Q: What does DFT-r2SCAN give for Mg2CuAlS4 (space group I-42m)?
A: The average electron effective mass is 0.25 mₑ.

Q: What does DFT-r2SCAN give for Ni3B2 (space group Immm)?
A: The E_f is -0.23 eV atom⁻¹.

Q: What does DFT-r2SCAN give for Gd2Mn2O7 (space group C2/m) (-3.6% uniaxial deformation along [100])?
A: The DOS within ~0.4 eV of EF is 0.220 states/eV per atom, the electron spin polarization in an energy window around EF is 100 %, the largest atomic spin magnetic moment is 6.778 μ_B, the strain energy per atom is 7.231 meV per atom and the uniaxial normal stress (compression negative) is -4.060 GPa.

Q: What does DFT-PBEsol give for Co2NiAl (space group Fm-3m)?
A: The DOS within ~0.2 eV of EF is 0.986 states/eV per atom, the mean magnitude of the group velocity on the Fermi surface is 2.134 10⁵ m/s, the electron spin polarization in an energy window around EF is -52.32 %, the largest atomic spin magnetic moment is 0.976 μ_B, the magnetocrystalline anisotropy per atom (positive favours an easy axis over an easy plane) is 0.000 meV per atom and the K_MCA (> 0 for an easy axis) is 0.000 MJ/m³.

Q: What does DFT-PBEsol give for Fe3Pt2Pd5 (space group P4/mmm) (at the lattice parameters of Fe3Pt2Ni5)?
A: The mean distance to the closest neighbouring atom is 2.484 angstrom and the average distance from the Pd site to its 12 nearest neighbors is 2.552 angstrom.

Task: estimate the MACE-MPA-0 (machine-learned potential) result for Ti6GeSb (space group Pm-3).
Answer: mean atomic volume 16.6 A^3/atom

Q: What does SevenNet-0 (machine-learned potential) give for KBaAs (space group P-62m)?
A: The mean atomic volume is 36.6 A^3/atom.

Task: estimate the revPBE0 result for Cu2HgZrS2Te2 (space group C2) (-1.5% uniaxial strain along [001]).
Answer: computed bandgap 1.68 eV

Task: estimate the DFT-r2SCAN result for Ni4AuIn (space group C2/m) (at the lattice parameters of Pd4AuIn).
Answer: magnetic moment per atom 0.37 μB per atom

Q: What does DFT-HSE06 give for Rb3CrO8 (space group I-42m) (on the lattice of K3CrO8)?
A: The largest atomic spin magnetic moment is 1.086 μ_B.

Task: estimate the rVV10 result for COTe (space group R3m) (-1% uniaxial strain along [11-20]).
Answer: strain energy per atom 0.083 meV per atom and uniaxial normal stress (compression negative) -0.102 GPa

Task: estimate the DFT-PBEsol result for NaBaHgBi (space group F-43m) (remark: doubtful).
Answer: static εr 39.2

Task: estimate the DFT-PBEsol result for Nb2SSi (space group P63/mmc).
Answer: E_f -0.62 eV atom⁻¹

Q: What does DFT-r2SCAN give for CoCu7 (space group P-6m2) (at the lattice parameters of AgCu7)?
A: The magnetic moment per atom is 0.26 μB per atom.

Q: What does DFT-PBEsol give for VMnCoNi (space group Pmmm) (remark: doubtful)?
A: The E_f is -0.19 eV atom⁻¹.

Task: estimate the DFT-PBEsol result for Mn5B2Sn (space group I4/mcm).
Answer: magnetic moment per atom 0.96 μB per atom

Q: What does PBEsol+DMFT give for Cr3GaC2 (space group P63/mmc)?
A: The largest long-lived d-shell local moment in the paramagnetic state is 0.742 μ_B, the largest equal-time local magnetic moment of any d shell is 2.062 μ_B and the quasiparticle mass enhancement is 1.682.

Q: What does DFT-HSE06 give for In3GaAl2As6 (space group Cm) (+2.4% equibiaxial strain in (001))?
A: The lattice constant a is 14.13 angstrom, the unit-cell edge length b is 4.255 angstrom, the c-axis length is 11.57 angstrom, the density is 4.854 g/cm3, the mean distance to the closest neighbouring atom is 2.522 angstrom and the minimum first-shell coordination distance d_min of Ga is 2.483 angstrom.

Task: estimate the DFT-HSE06 result for chalcopyrite silver aluminum sulfide ((100) biaxial strain, ε∥ = +2%, ε⊥ = 0).
Answer: computed direct band gap 3.065 eV, strain energy per atom 7.233 meV per atom and mean in-plane stress (negative in compression) 2.654 GPa
In the lab, unstrained AgAlS2 (chalcopyrite, I-42d) shows a band gap of 3.13 eV.

Q: What does HISS give for TiTa5Ge3 (space group R3) (+1.6% equibiaxial strain in (0001))?
A: The DOS within ~0.2 eV of EF is 0.338 states/eV per atom, the strain energy per atom is 4.498 meV per atom and the mean in-plane stress (negative in compression) is 2.644 GPa.

Q: What does WC give for B19 MoRh (+2.4% uniaxial deformation along [100])?
A: The DOS within ~0.2 eV of EF is 0.788 states/eV per atom and the mean magnitude of the group velocity on the Fermi surface is 5.168 10⁵ m/s.

Task: estimate the rev-vdW-DF2 result for Sn2S3Se (space group P-1) (-3.6% equibiaxial strain in (001)).
Answer: strain energy per atom 16.30 meV per atom and mean in-plane stress (negative in compression) -3.155 GPa

Task: estimate the SevenNet-0 (machine-learned potential) result for CrIr2 (space group I4/mmm).
Answer: mean atomic volume 13.6 A^3/atom

Task: estimate the HISS result for C4HN5 (space group P21/c).
Answer: computed bandgap 5.64 eV